First-principles data

ZrPd$_{2}$O$_{6}$ (space group P$\bar{3}$1m) (-0.5% uniaxial strain along [1-100]) was studied in DFT (PBEsol), where its frequency of the lowest Γ-point optical mode (negative values denote imaginary frequencies) equals 194.7 cm^-1.

Sr$_{4}$Mn$_{4}$Sn$_{3}$Ge (space group I4mm) was studied in MACE-MPA-0 (machine-learned potential) (remark: not the ground state), where its frequency of the lowest Γ-point optical mode (negative values denote imaginary frequencies) equals 53.75 cm^-1.

TlGa$_{4}$AlP$_{6}$ (space group P3m1) was studied in r2SCAN meta-GGA, where its frequency of the lowest Γ-point optical mode (negative values denote imaginary frequencies) equals 35.17 cm^-1.

Within DFT (PBEsol), VCrNi8 (space group P4/m) (+2.4% biaxial strain in the (001) plane) is found to have a frequency of the lowest Γ-point optical mode (negative values denote imaginary frequencies) of 146.9 cm^-1.

MgPt5 (space group Cmmm) (-0.75% uniaxial strain along [100]) was studied in DFT (PBEsol), where its frequency of the lowest Γ-point optical mode (negative values denote imaginary frequencies) equals 97.42 cm^-1.

Sr$_{2}$SnO$_{3}$Se (space group Ama2) was studied in DFT (PBEsol), where its frequency of the lowest Γ-point optical mode (negative values denote imaginary frequencies) equals -60.03 cm^-1.

MgHg$_{4}$STe$_{4}$ (space group I$\bar{4}$m2) was studied in N12, where its frequency of the lowest Γ-point optical mode (negative values denote imaginary frequencies) equals 10.14 cm^-1.

Ga$_{6}$AlAs$_{7}$ (space group I$\bar{4}$m2) was studied in DFT (PBEsol), where its frequency of the lowest Γ-point optical mode (negative values denote imaginary frequencies) equals 46.63 cm^-1, its mean κ$_{lat}$ (T = 300 K) equals 26.56 W m⁻¹ K⁻¹, its lattice thermal conductivity perpendicular to the c axis at 300 K equals 30.47 W m⁻¹ K⁻¹ and its isotropic average of the lattice thermal conductivity tensor at 300 K in the absence of isotopic disorder equals 26.94 W m⁻¹ K⁻¹.

Pb5C4Ge (space group I-4) was studied in DFT (PBEsol), where its frequency of the lowest Γ-point optical mode (negative values denote imaginary frequencies) equals 59.12 cm^-1.

Cd$_{2}$HfO$_{4}$ (space group C2/m) was studied in DFT (PBEsol), where its frequency of the lowest Γ-point optical mode (negative values denote imaginary frequencies) equals 52.65 cm^-1, its average electronic part of the relative permittivity equals 5.146 and its orientationally averaged refractive index in the long-wavelength limit equals 2.268.

Ca$_{2}$SrZr$_{2}$O$_{7}$ (space group I4/mmm) was studied in MACE-MPA-0 (machine-learned potential), where its frequency of the lowest Γ-point optical mode (negative values denote imaginary frequencies) equals -126.0 cm^-1.

La$_{3}$In$_{2}$ (space group Immm) was studied in PET-OMat-S (machine-learned potential), where its frequency of the lowest Γ-point optical mode (negative values denote imaginary frequencies) equals 30.77 cm^-1.

Ca$_{2}$MgNAs (space group P4/mmm) was studied in PET-OMAD-S (machine-learned potential), where its frequency of the lowest Γ-point optical mode (negative values denote imaginary frequencies) equals 24.22 cm^-1.

Within DFT (PBEsol), YLuPAsO$_{8}$ (space group I$\bar{4}$m2) (on the lattice of YLuVAsO8) is found to have a frequency of the lowest Γ-point optical mode (negative values denote imaginary frequencies) of 120.9 cm^-1, an average electronic part of the relative permittivity of 3.505, an orientationally averaged refractive index in the long-wavelength limit of 1.872 and a birefringence (n$_{e}$ − n$_{o}$) of 0.126.

Within HSE06 hybrid DFT, LaIr$_{2}$B$_{2}$N (space group I4/mmm) (-0.8% uniaxial strain along [001]) is found to have a frequency of the lowest Γ-point optical mode (negative values denote imaginary frequencies) of 103.8 cm^-1.

Mn$_{2}$NiPt$_{9}$ (space group P$\bar{3}$m1) (+1.6% biaxial strain in the (0001) plane) was studied in DFT (PBEsol), where its frequency of the lowest Γ-point optical mode (negative values denote imaginary frequencies) equals 75.48 cm^-1.

Within DFT (PBEsol), HfFe$_{5}$ (space group F$\bar{4}$3m) (+3.6% uniaxial strain along [110], other dimensions held) is found to have a frequency of the lowest Γ-point optical mode (negative values denote imaginary frequencies) of 146.7 cm^-1.

Zr2SnS5Se (space group P3m1) was studied in r2SCAN+D3(BJ), where its frequency of the lowest Γ-point optical mode (negative values denote imaginary frequencies) equals 23.27 cm^-1.

Li$_{3}$Tl (space group Fm$\bar{3}$m) (at 3 GPa) was studied in HSE06 hybrid DFT, where its frequency of the lowest Γ-point optical mode (negative values denote imaginary frequencies) equals 213.8 cm^-1.

Ba$_{6}$Se$_{3}$TeS$_{2}$ (space group C2/m) (-2% biaxial strain in the (001) plane) was studied in r2SCAN meta-GGA, where its frequency of the lowest Γ-point optical mode (negative values denote imaginary frequencies) equals 49.81 cm^-1, its average electronic part of the relative permittivity equals 4.828 and its orientationally averaged refractive index in the long-wavelength limit equals 2.197.

Within DFT (PBEsol), Hf$_{3}$Ru$_{2}$Co (space group P4/mmm) is found to have a frequency of the lowest Γ-point optical mode (negative values denote imaginary frequencies) of 68.94 cm^-1.

CdZn4SeTe4 (space group R3m) (+2.4% biaxial strain in the (10-10) plane) was studied in Stillinger-Weber (force field), where its frequency of the lowest Γ-point optical mode (negative values denote imaginary frequencies) equals 35.19 cm^-1.

Within DFT (PBEsol), LaPdMnGe2 (space group I-4m2) is found to have a frequency of the lowest Γ-point optical mode (negative values denote imaginary frequencies) of 75.21 cm^-1.

MoAl (space group P4/mmm) was studied in HSE06 hybrid DFT, where its frequency of the lowest Γ-point optical mode (negative values denote imaginary frequencies) equals 197.5 cm^-1.

Within DFT (PBEsol), Ir$_{2}$Rh$_{2}$Cu (space group Cm) (at 20 GPa) is found to have a frequency of the lowest Γ-point optical mode (negative values denote imaginary frequencies) of 161.9 cm^-1.

Nb$_{2}$Mo$_{2}$CN$_{3}$ (space group Pm) was studied in SevenNet-l3i5 (machine-learned potential), where its frequency of the lowest Γ-point optical mode (negative values denote imaginary frequencies) equals 132.4 cm^-1.

CV2 (space group P-3m1) was studied in HSE06 hybrid DFT, where its frequency of the lowest Γ-point optical mode (negative values denote imaginary frequencies) equals 201.5 cm^-1.

Ag$_{3}$As (space group Pmmn) was studied in MACE-MPA-0 (machine-learned potential), where its frequency of the lowest Γ-point optical mode (negative values denote imaginary frequencies) equals 41.63 cm^-1.

Hf$_{4}$N (space group Pm$\bar{3}$m) (-2.25% uniaxial strain along [001]) was studied in DFT (PBEsol), where its frequency of the lowest Γ-point optical mode (negative values denote imaginary frequencies) equals 117.9 cm^-1.

Within SevenNet-l3i5 (machine-learned potential), Ta$_{5}$W (space group P$\bar{3}$m1) (at 8 GPa) is found to have a frequency of the lowest Γ-point optical mode (negative values denote imaginary frequencies) of 86.58 cm^-1.

W$_{2}$SiGe$_{3}$ (space group C2) was studied in DFT (PBEsol), where its frequency of the lowest Γ-point optical mode (negative values denote imaginary frequencies) equals 109.0 cm^-1.

Within PET-MAD-S 1.6 (machine-learned potential), Mg$_{2}$ZnSSe$_{2}$ (space group P3m1) (on the lattice of Cd2ZnSSe2) is found to have a frequency of the lowest Γ-point optical mode (negative values denote imaginary frequencies) of 33.52 cm^-1.